Within rev-vdW-DF2, the reaction SiH2I2* → SiH2I* + I* on Si-terminated PtSi(011) (axes b < a < c) precovered with 15.8 Si per nm² (1.58 nm² cell) (remark: this method missed its lab check on clean surfaces' barriers; the search may have missed a lower arrangement of the layer) is found to have a reaction barrier measured from the adsorbed reactant of 0.24 eV and an E_TS − E(gas-phase reactant) of -0.39 eV. Within rev-vdW-DF2, CH3CH(CH3)OH(ads) → CH3C(CH3)OH(ads) + H(ads) on the Pt(111) surface (remark: this method missed its lab check; further bonds break past the saddle) is found to have a reaction barrier measured from the adsorbed reactant of 0.49 eV and an E_TS − E(gas-phase reactant) of -0.26 eV. Within rev-vdW-DF2, the reaction Si2Cl6* → SiCl2SiCl3* + Cl* on Si-terminated IrSi(011) (axes b < a < c) precovered with 7.6 Cl per nm² (1.57 nm² surface supercell) (remark: this method missed its lab check on clean surfaces' barriers; the layer rearranges into a higher form than its reference, and a lower one may exist) is found to have a reaction barrier measured from the adsorbed reactant of 2.42 eV, an E_TS − E(gas-phase reactant) of 2.00 eV and a coverage-induced shift of the transition-state energy from its clean-surface value, both relative to the gas phase of 1.88 eV. Within r²SCAN+rVV10//rev-vdW-DF2, the reaction CH3CH(CH3)OH* → CH3C(CH3)OH* + H* on Mo(110) precovered with 5.3 Br per nm² (1.12 nm² cell) (remark: the same calculation in rev-vdW-DF2 missed its lab check on clean surfaces' barriers; the layer rearranges into a higher form than its reference, and a lower one may exist) is found to have a reaction barrier measured from the adsorbed reactant of 1.33 eV, an E_TS − E(gas-phase reactant) of 0.41 eV and a coverage-induced shift of the transition-state energy from its clean-surface value, both relative to the gas phase of 0.69 eV. Within optB88-vdW//rev-vdW-DF2, HCOOH(ads) → CHOH(ads) + O(ads) on the Ir(100) surface (remark: the same calculation in rev-vdW-DF2 missed its lab check) is found to have a reaction barrier measured from the adsorbed reactant of 0.59 eV and an E_TS − E(gas-phase reactant) of -0.28 eV. Within optB88-vdW//rev-vdW-DF2, chlorine loss from adsorbed SiClI2 (SiClI2* → SiI2* + Cl*) on the Ni/Si-terminated NiSi(010) slab with bulk axes b < a < c (remark: the same calculation in rev-vdW-DF2 missed its lab check) is found to have a reaction barrier measured from the adsorbed reactant of 0.39 eV. Within rev-vdW-DF2, the surface step cyclo-CH2CH2CH2CH2CH2CH2CHCH* → cyclo-CH2CH2CH2CHCH2CH2CHCH* + H* on θ-CuAl2(101) (Al/Cu termination) (remark: this method missed its lab check) is found to have a reaction barrier measured from the adsorbed reactant of 1.60 eV and an E_TS − E(gas-phase reactant) of 0.90 eV. Within rev-vdW-DF2, the reaction HCOOH* → CHOH* + O* on Ru(0001) precovered with 1.9 (Cp) per nm² (1.59 nm² cell) (remark: this method missed its lab check on clean surfaces' barriers) is found to have a reaction barrier measured from the adsorbed reactant of 0.69 eV. the reaction CH3CH(CH3)NCHCH* → CH3CH(CH3)N* + C2H2* on Al-terminated Ni2Al3(10-11) was studied in optB88-vdW//rev-vdW-DF2 (remark: the same calculation in rev-vdW-DF2 missed its lab check), where its reaction barrier measured from the adsorbed reactant equals 1.27 eV. the reaction Co(acac)3* → Co(CH3C(O)CHC(CH2)O)(acac)2* + H* on Co/Si-terminated CoSi(100) precovered with 14.1 Si per nm² (1.56 nm² cell, acac: acetylacetonate) was studied in r²SCAN+rVV10//rev-vdW-DF2 (remark: the same calculation in rev-vdW-DF2 missed its lab check on clean surfaces' barriers; the surface itself rearranges; the energy of spin polarization is rev-vdW-DF2's; the slab's lower magnetic state isn't used), where its reaction barrier measured from the adsorbed reactant equals 1.13 eV, its E_TS − E(gas-phase reactant) equals 0.27 eV and its coverage-induced shift of the transition-state energy from its clean-surface value, both relative to the gas phase equals 2.09 eV. Within rev-vdW-DF2, the surface reaction AlBrI* → AlBr* + I* on aluminum-terminated D023-ZrAl3(110) (remark: this method missed its lab check) is found to have a reaction barrier measured from the adsorbed reactant of 0.15 eV. the surface step NiCl2* → NiCl* + Cl* on the Ni termination of δ-Ni2Si(100) (cell axes b < a < c) covered beforehand with 7.6 CH3 per nm² (1.05 nm² surface supercell) was studied in r²SCAN+rVV10//rev-vdW-DF2 (remark: the same calculation in rev-vdW-DF2 missed its lab check on clean surfaces' barriers; the saddle has no imaginary mode on a rigid slab; the layer rearranges into a higher form than its reference, and a lower one may exist; the search may have missed a lower arrangement of the layer), where its reaction barrier measured from the adsorbed reactant equals 0.26 eV, its E_TS − E(gas-phase reactant) equals -1.07 eV and its coverage-induced shift of the transition-state energy from its clean-surface value, both relative to the gas phase equals 2.40 eV. Within optB88-vdW//rev-vdW-DF2, the reaction Al(CH3)3* → Al(CH3)2* + CH3* on Al-terminated Al3Ta(110) precovered with 8.6 CH3O per nm² (1.4 nm² surface supercell) (remark: the same calculation in rev-vdW-DF2 missed its lab check on clean surfaces' barriers; an adsorbed state may be short-lived; the layer has a lower arrangement that the search missed; the saddle has no imaginary mode on a rigid slab; the surface itself rearranges; the layer rearranges into a higher form than its reference, and a lower one may exist; getting through the layer probably has a higher barrier) is found to have a reaction barrier measured from the adsorbed reactant of 1.93 eV. Within r²SCAN+rVV10//rev-vdW-DF2, the reaction Rh(MeCp)(chd)* → Rh(MeCp)* + chd* on Rh(111) precovered with 10.2 H per nm² (1.57 nm² cell, chd: 1,3-cyclohexadiene) (remark: the same calculation in rev-vdW-DF2 missed its lab check on clean surfaces' barriers; the saddle is mainly another motion than the bond's breaking; the slab's lower magnetic state isn't used) is found to have a reaction barrier measured from the adsorbed reactant of 1.54 eV. the reaction Ru(acac)2* → Ru(CH3C(O)CHC(CH2)O)(acac)* + H* on Al/Ru-terminated RuAl(110) (acac: acetylacetonate) was studied in r²SCAN+rVV10//rev-vdW-DF2 (remark: the same calculation in rev-vdW-DF2 missed its lab check; the slab's lower magnetic state isn't used), where its reaction barrier measured from the adsorbed reactant equals 0.60 eV. Within RPBE//rev-vdW-DF2, the reaction TiO(CH3CH(CH3)O)2* → Ti(CH3CH(CH3)O)2* + O* on N/Ti-terminated TiN(100) is found to have a reaction barrier measured from the adsorbed reactant of 2.20 eV. the reaction Si3H8* → SiH3SiH2* + SiH3* on Si-terminated NiSi2(111) precovered with 1.7 PF3 per nm² (1.15 nm² surface supercell) was studied in optB88-vdW//rev-vdW-DF2 (remark: the same calculation in rev-vdW-DF2 missed its lab check on clean surfaces' barriers; only an estimate, as no saddle converged), where its reaction barrier measured from the adsorbed reactant equals 0.94 eV and its coverage-induced shift of the transition-state energy from its clean-surface value, both relative to the gas phase equals -0.13 eV. Within RPBE//rev-vdW-DF2, the reaction Al(EtCp)I* → AlI* + (EtCp)* on Al-terminated NiAl(100) (remark: an adsorbate's ring lies on the surface, and has nearly left its metal; the barrier may be far too high, as the path may not begin at the reactant's lowest pose) is found to have a reaction barrier measured from the adsorbed reactant of 0.23 eV. Within r²SCAN+rVV10//rev-vdW-DF2, SiH2I2(ads) → SiH2I(ads) + I(ads) on Si-terminated tetragonal MoSi2(112), N(CH3)2-precovered at 4.0 nm⁻² (1.24 nm² surface supercell) (remark: the same calculation in rev-vdW-DF2 missed its lab check on clean surfaces' barriers; the barrier may be too high, as the path starts above the reactants' lowest state; the surface itself rearranges; the layer rearranges into a higher form than its reference, and a lower one may exist; DFT didn't follow the whole path) is found to have a reaction barrier measured from the adsorbed reactant of 1.46 eV, an activation barrier for the back reaction starting from separately adsorbed products of 2.34 eV, an E_TS − E(gas-phase reactant) of 1.02 eV and a coverage-induced shift of the transition-state energy from its clean-surface value, both relative to the gas phase of 1.45 eV. Within rev-vdW-DF2, the reaction SiCl2SiCl3* → SiCl3* + SiCl2* on Si/Ti-terminated Ti5Si3(0001) (remark: this method missed its lab check; the program warned about an electronic state) is found to have a reaction barrier measured from the adsorbed reactant of 0.34 eV. Within r²SCAN+rVV10//rev-vdW-DF2, the decomposition of adsorbed CH3O to adsorbed HCHO and adsorbed H on the nitrogen-terminated (10-11) face of ε-TaN (remark: the same calculation in rev-vdW-DF2 missed its lab check) is found to have a reaction barrier measured from the adsorbed reactant of 1.17 eV. the H-loss step CH2C* → CHC* + H* on the ScSi(010) slab (Sc/Si-terminated, bulk cell edges c < a < b) was studied in RPBE//rev-vdW-DF2, where its reaction barrier measured from the adsorbed reactant equals 0.96 eV. Within rev-vdW-DF2, Al(CH3)2(Cp)* → Al(CH3)(Cp)* + CH3* on the Al/Ir-terminated IrAl(110) surface (remark: this method missed its lab check; an adsorbate's ring lies on the surface, and has nearly left its metal; close to its periodic image, so may depend on the cell's size) is found to have a reaction barrier measured from the adsorbed reactant of 0.32 eV. Within optB88-vdW//rev-vdW-DF2, the reaction Ni(iPr-dad)2* → Ni(CH3CH(CH3)NCHCHNC(CH3)CH3)(iPr-dad)* + H* on Ni(111) (iPr-dad: 1,4-diisopropyl-1,4-diazabutadiene) (remark: the same calculation in rev-vdW-DF2 missed its lab check; the barrier may be far too high, as the path may not begin at the reactant's lowest pose) is found to have a reaction barrier measured from the adsorbed reactant of 0.81 eV and an E_TS − E(gas-phase reactant) of -2.23 eV. Within optB88-vdW//rev-vdW-DF2, the reaction Hf(cyclo[CCHCHCHCH])Cl* → HfCl* + cyclo[CCHCHCHCH]* on Hf/N-terminated HfN(100) (remark: the same calculation in rev-vdW-DF2 missed its lab check; the saddle is mainly another motion than the bond's breaking) is found to have a reaction barrier measured from the adsorbed reactant of 2.18 eV. Within optB88-vdW//rev-vdW-DF2, the decomposition of adsorbed Al(CH3)2Cl to adsorbed Al(CH3)Cl and CH3 over Al/Sc-terminated Al3Sc(111) with 10.3 preadsorbed scandium atoms per square nanometer (1.16 nm² surface supercell) (remark: the same calculation in rev-vdW-DF2 missed its lab check on clean surfaces' barriers; the surface itself rearranges; the program warned about an electronic state; an adsorbed state may be short-lived; it may split as it lands; the barrier may be too high, as the path starts above the reactants' lowest state) is found to have a reaction barrier measured from the adsorbed reactant of 0.71 eV. Within RPBE//rev-vdW-DF2, SiH3N(CH3)2* → SiH2N(CH3)2* + H* on F-precovered, Si-terminated tetragonal WSi2(112) (14.5 F/nm²) (1.24 nm² surface supercell) (remark: the surface itself rearranges; the layer rearranges into a higher form than its reference, and a lower one may exist; the layer has a lower arrangement that the search missed; may include a further rebuilding of the surface; the reactant is unbound in this method, so this means little) is found to have a reaction barrier measured from the adsorbed reactant of 1.22 eV. Within RPBE//rev-vdW-DF2, the reaction SiHCl3* → SiCl3* + H* on Si-terminated CoSi2(111) precovered with 4.0 (Cp) per nm² (1.49 nm² cell) (remark: the layer has a lower arrangement that the search missed; the barrier may be too low, as DFT didn't follow the whole path; the reactant is unbound in this method, so this means little) is found to have a reaction barrier measured from the adsorbed reactant of 2.16 eV. the reaction SiCl4* → SiCl3* + Cl* on Si-terminated TaSi2(10-12) precovered with 6.5 Br per nm² (1.53 nm² cell) was studied in r²SCAN+rVV10//rev-vdW-DF2 (remark: the same calculation in rev-vdW-DF2 missed its lab check on clean surfaces' barriers; the barrier may be too high, as the path starts above the reactants' lowest state; the layer rearranges into a higher form than its reference, and a lower one may exist; DFT didn't follow the whole path), where its reaction barrier measured from the adsorbed reactant equals 2.54 eV, its E_TS − E(gas-phase reactant) equals 2.15 eV and its coverage-induced shift of the transition-state energy from its clean-surface value, both relative to the gas phase equals 1.99 eV. SiH2Cl2(ads) → SiH2Cl(ads) + Cl(ads) on NbSi2(10-12) (Si termination, Si precoverage 13.7 nm⁻²) (1.53 nm² surface supercell) was studied in rev-vdW-DF2 (remark: this method missed its lab check on clean surfaces' barriers; the layer has a lower arrangement that the search missed), where its reaction barrier measured from the adsorbed reactant equals 0.62 eV and its E_TS − E(gas-phase reactant) equals 0.18 eV.